Calculated properties

Q: What does r²SCAN give for an extra Ni atom in amorphous GeO2 (charge +2, mean over cells' lowest sites) (remark: this method missed its lab check; a learned potential made the glass)?
A: The dNN of Ni is 1.98 Å.

Task: estimate the r²SCAN result for an added Ni atom in a-Ta2O5 (charge +2, mean over cells' lowest sites) (remark: this method missed its lab check; a learned potential made the glass).
Answer: dNN of Ni 1.96 Å

Q: What does r²SCAN give for amorphous SiOₓ (x = 1.75) containing one interstitial Ni atom (charge -1, mean over cells' lowest sites) (remark: this method missed its lab check; the glass is a bond-switching model)?
A: The dNN of Ni is 1.90 Å.

Q: What does r²SCAN give for an added Ni atom in a-LaAlO3 (charge -1, mean over cells' lowest sites) (remark: this method missed its lab check; a learned potential made the glass; charge or spin leaves the guest in some cells)?
A: The dNN of Ni is 1.88 Å.

Task: estimate the r²SCAN result for an excess Ni atom dissolved in fluorosilicate glass (SiOF) at 7% F (charge -1, mean over cells' lowest sites) (remark: this method missed its lab check; the glass is a bond-switching model).
Answer: dNN of Ni 2.00 Å